PtCoNi2Si2 (platinum cobalt nickel silicide) [P4mm] by HSE -> computed band gap 0.00 eV
La3Y2 intermetallic, (10-11) thin film, about 9 Å thick ({733} on the underlying cubic axes) by HISS -> computed band gap 0.00 eV
RuPb8 intermetallic [P-62m] by HSE -> computed band gap 0.00 eV
Zr4IrGa [I422] by r²SCAN+SOC -> computed band gap 0.00 eV
OPrSbZn [P4/nmm] by r²SCAN (remark: doubtful: the cell isn't fully relaxed) -> computed band gap 0.00 eV
Al3GaN3P [Pm] by HSE -> computed band gap 1.34 eV
ordered Ta1.5Nb0.5S5 [P1] by HSE -> computed band gap 0.96 eV
MnPd4 intermetallic [I4/m] by vdW-DF-C09 (remark: not the ground state) -> computed band gap 0.00 eV
TiRh4Al5 intermetallic [P4/mmm], (110) surface plane, 4.2 Å film by r²SCAN -> computed band gap 0.00 eV
I2O4Pb3Te [Amm2] by r²SCAN+rVV10 -> computed band gap 2.10 eV
MgAu8Ga2 [C2/m], (110) surface, 7.7 Å film by HSE -> computed band gap 0.00 eV
strontium pyroniobate (Sr2Nb2O7) [Cmcm] by HSE -> computed band gap 3.80 eV [measured: Sr2Nb2O7 (phase not stated): band gap 3.9 eV (indirect, with tail to 3.4 eV, photoelectrolysis quantum efficiency)]
YPtAu2 [I4/mmm], (100) surface, 6.1 Å film by GGA-PBEsol -> computed band gap 0.00 eV
V3PtN (vanadium platinum nitride) [C2/m], (100) surface plane, 8.8 Å film by HSE -> computed band gap 0.00 eV
BeZnS2 (beryllium zinc sulfide), (010) thin film, about 7 Å thick ({110} on the underlying cubic axes), with Se for the outermost S by GGA-PBEsol -> computed band gap 2.68 eV
As4BeGeSiZn [I-4] by HSE -> computed band gap 1.38 eV
SrYO (strontium yttrium oxide) [C2/m], (110) surface plane, 7.8 Å film by HISS -> computed band gap 0.00 eV
CdBiS2Cl [C2/m], (100) surface, 12.7 Å film by HSE -> computed band gap 1.56 eV
rock-salt lutetium monoselenide by HSE -> computed band gap 0.00 eV
BaHfP2 [R-3m], (11-20) surface, 9.7 Å film by r²SCAN -> computed band gap 0.00 eV
B2CaGa2O7 [R-3c] by SCAN -> computed band gap 4.47 eV
Ti2Ru intermetallic [Cmcm] by GGA-PBEsol -> computed band gap 0.00 eV
RhSn2 [Fm-3m] by r²SCAN+SOC -> computed band gap 0.00 eV [measured: RhSn2 (C16, I4/mcm): band gap 0 eV (a metal, no gap)]
Hf6SnC [R-3], (11-20) surface, 4.2 Å film by GGA-PBEsol -> computed band gap 0.00 eV
BaAuNiSn2 intermetallic [P4/nmm], (100) surface plane, 4.7 Å film by HSE -> computed band gap 0.00 eV
RuRh4Al5 intermetallic [P4/mmm], (101) surface plane, 11.7 Å film by GGA-PBEsol -> computed band gap 0.00 eV
CoAlO4 (cobalt aluminum oxide) [Cmmm] by HSE -> computed band gap 0.00 eV
K2AgNiBr6 (potassium silver nickel bromide) [R-3], (10-10) surface plane, 6.3 Å film by mBEEF -> computed band gap 0.00 eV
Ca6Si2NF [Fm-3m] by HSEsol+SOC -> computed band gap 0.63 eV
Ag2F5 [C2/c], (100) surface, 13.5 Å film by HSE -> computed band gap 0.00 eV
YbCeSe3 (ytterbium cerium selenide) [Cmcm], (100) surface plane, 8.0 Å film by GGA-PBEsol (remark: doubtful: the gap is so narrow that the bands may be crossed or inverted) -> computed band gap 0.08 eV
GeSc5Te4(100) surface [I4/m], 9.1 Å film by HSE -> computed band gap 0.00 eV